Computed values

Calculations on a substitutional Li impurity at the Al site in aluminium nitride (charge -1, spin 1/2, about C3v symmetry, nucleus: N with 3 Al at 1.89 Å and 1 Li at 2.37 Å, with the most spin) with HSE06 yield an isotropic ¹⁴N hyperfine coupling a of 22.5 MHz, an axial ¹⁴N hyperfine coupling b (A∥ = a + 2b) of 34.7 MHz, a quadrupole coupling eQVzz/h of ¹⁴N of 5.35 MHz, a field-gradient asymmetry η of 0.00, a net spin on the atom (in its Voronoi cell) of 0.742 electrons and a net s spin on the atom (in its PAW sphere) of 0.017 electrons. With r2SCAN on HSE06 geometries, we obtain for a substitutional Ti impurity at the B site in zinc-blende boron nitride (charge 0, spin 1/2, about D2d symmetry, nucleus: N with 4 B at 1.54 to 1.57 Å, 3.99 Å from the atom with the most spin, mean of 8 alike) (remark: in a test radical the isotropic part was over 25% off the all-electron value) an isotropic ¹⁴N hyperfine coupling a of 1.21 MHz and an axial ¹⁴N hyperfine coupling b (A∥ = a + 2b) of 0.15 MHz. With r2SCAN on HSE06 geometries, we obtain for a substitutional Mo impurity at the Ga site in gallium(III) nitride (charge +1, spin 1, about C3v symmetry, nucleus: N with 4 Ga at 1.94 to 1.95 Å, 4.98 Å from the atom with the most spin, mean of 3 alike) (remark: in a test radical the isotropic part was over 25% off the all-electron value) an isotropic ¹⁴N hyperfine coupling a of 0.89 MHz and an axial ¹⁴N hyperfine coupling b (A∥ = a + 2b) of 0.13 MHz. Calculations on a substitutional Mg impurity at the Si site neighboring Si on the N site in beta-trisilicon tetranitride (charge 0, spin 1/2, on the N site with 3 Si at a mean 1.73 Å, about Cs symmetry, nucleus: N with 3 Si at 1.72 to 1.74 Å, 3.68 Å from the atom with the most spin, mean of 2 alike) with PBEsol on HSE06 geometries yield an isotropic ¹⁴N hyperfine coupling a of 9.38 MHz, an axial ¹⁴N hyperfine coupling b (A∥ = a + 2b) of 1.06 MHz, a quadrupole coupling eQVzz/h of ¹⁴N of -2.04 MHz and a net spin on the atom (in its Voronoi cell) of 0.021 electrons.